First-principles data

r2SCAN+rVV10 gives the (010) surface of PtGeTe [Pca21] a γ_surf of 0.80 J m⁻². r²SCAN gives gallium aluminum nitride (GaAl4N5) [Imm2, No. 44] a crystal density of 3.88 g/cc, a decomposition energy (negative if stable) of 21 meV atom⁻¹ and an E_coh of 5.53 eV atom⁻¹. r2SCAN, for the best-conducting or the mean polarisation gives scandium sulfide (Sc3S4) [I4/mmm, No. 139] a first plasmon energy Ep (best-conducting or mean polarisation) of 1.39 eV. r²SCAN gives Ba3Ca4Ru [C2/m] a largest atomic magnetic moment of 0.17 μB, a magnetization of 0.00 T, an abs((N_↑ − N_↓)/(N_↑ + N_↓)) at EF of 0.00 % and an energy advantage of parallel spin alignment over the best alternative arrangement of -59 meV per magnetic atom. B3LYP predicts that sodium scandium titanium oxide (NaScTi15O32) [Pmm2, No. 25] has an E_f of -3.31 eV atom⁻¹. r²SCAN gives NaAlO2 [Pbca] a static dielectric constant κ of 7.2. r2SCAN+rVV10 predicts that BaSi2PN5 [P212121] has a G of 99 GPa and a Young's modulus of elasticity of 252 GPa. r2SCAN+U gives nickel(II) dichromate [P21, No. 4] an E_f of -1.53 eV atom⁻¹. HSE06+D3 predicts that GaTeBr [Pnma, No. 62] has a cell volume per atom of 30.7 A^3/atom. r2SCAN+rVV10 gives YAg3Se3 [R-3] a crystal density of 6.62 g/cc, a decomposition energy (negative if stable) of 35 meV atom⁻¹ and an E_coh of 3.96 eV atom⁻¹. HSE predicts that Ge9Si [Cmcm, No. 63] has a calculated minimum direct band gap of 0.91 eV. GGA-PBEsol gives lanthanum indium telluride (LaInTe) [P4/nmm, No. 129] a cell volume per atom of 29.6 A^3/atom. r²SCAN gives intermetallic TaPdPt2 [P21/m, No. 11] a B0 of 269 GPa. HSE predicts that LaNdO2Te [I4mm, No. 107] has an E_f of -3.12 eV atom⁻¹. GGA-PBEsol gives intermetallic DyHgGa [P63mc, No. 186] a cell volume per atom of 21.4 A^3/atom. GGA-PBEsol predicts that the (0001) surface of DyNbB4 [P6/mmm] has a γ_surf of 2.94 J m⁻². r²SCAN predicts that the (311) facet of rock-salt indium monophosphide (remark: perhaps lowered by a distortion) has a γ_surf of 0.51 J m⁻². Experiment gives InP (F-43m) a surface energy of 0.86 J/m² (single crystal, (110) face, indentation bend fracture). r²SCAN predicts that the (311) facet of zirconium tin oxide (ZrSn2O6) [Pbcn, No. 60] has an IP of 6.96 eV. r2SCAN+rVV10 gives Cs4GeTe4 [P-43n, No. 218] a cell volume per atom of 48.3 A^3/atom. GGA-PBEsol gives titanium tantalum nitride (Ti3Ta3N7) [P1, No. 1] a cell volume per atom of 10.3 A^3/atom. r2SCAN+U predicts that CsNiO2 [P6/mmm] has a largest atomic magnetic moment of 0.84 μB, a magnetization of 0.00 T and an energy advantage of parallel spin alignment over the best alternative arrangement of -3 meV per magnetic atom. r²SCAN gives the (0001) facet of Zr3ON [R-3, No. 148] a γ_surf of 1.79 J m⁻². r2SCAN+U predicts that aluminum iridium vanadium oxide (AlIr5V6O24) [C2/m, No. 12] has an E_f of -1.87 eV atom⁻¹. r²SCAN gives Ca3Cd(O2)4 [R-3] a G of 26 GPa and a Young's modulus of elasticity of 73 GPa. r2SCAN+rVV10 gives SiNOF5 [P1] a crystal density of 2.46 g/cc, a decomposition energy (negative if stable) of -30 meV atom⁻¹ and an E_coh of 4.46 eV atom⁻¹. r²SCAN gives Si20BC18N [Pmm2, No. 25] a B0 of 222 GPa. r2SCAN+U, with HSE06's ε∞ predicts that Mn6Ti5Ge7O30 [P-1] has a static dielectric constant κ of 25.8. r²SCAN predicts that magnesium hexafluorostannate [R-3, No. 148] has a G of 31 GPa and a Young's modulus of elasticity of 63 GPa. r²SCAN gives Ca3LaSi8 [P-3m1] a B0 of 71 GPa. r2SCAN+rVV10 gives the (301) surface of SeO2 [P41212] a γ_surf of 0.30 J m⁻². r²SCAN predicts that Sr3BN3 [P4/mmm] has a cell volume per atom of 17.5 A^3/atom. HSE06+D3 gives 1T-titanium(II) chloride a calculated minimum direct band gap of 2.66 eV and a crystal density of 3.05 g/cc. In experiments on it, the density is 3.13 g/cm³ (298 K).